According to r2SCAN meta-GGA, the RuAl(110)/C/RuAl(110) sandwich (CsCl-type RuAl, 12.7 C atoms per nm²) (stacking from bottom to top, close-packed rows parallel) (remark: this method missed its lab check; an idealized interface; the parted faces rebuild; it has moments that may be an artifact; a lower structure may exist) has a minimum work of separation of 3.38 J/m^2. At the r2SCAN meta-GGA level, the Σ67 (337)[1-10] symmetric tilt grain boundary in diamond-cubic Si (remark: not checked against measurements; a lower structure may exist; may depend on the cell's size) shows an interfacial work of separation of 2.56 J/m^2. At the RPBE level, Σ3 (112)[1-10] STGB in fcc Cu (remark: not checked against measurements) shows an interfacial work of separation of 2.06 J/m^2. At the r2SCAN meta-GGA level, the Σ9 (221)[1-10] symmetric tilt grain boundary in bcc Ta (remark: not checked against measurements; the work of separation may be too high; may not be converged; may depend on the cell's size) shows an interfacial work of separation of 4.42 J/m^2.